Crystal, Functional, Result
cubic cadmium selenide (110)/tetragonal KAgO(101) stack, r2SCAN+rVV10 with HSE06 band edges, valence offset (film less substrate) -0.13 eV; conduction offset (film less substrate) -1.70 eV
Sr5Ge3–gallium arsenide (001) interface, r2SCAN, interface energy -0.85 J/m²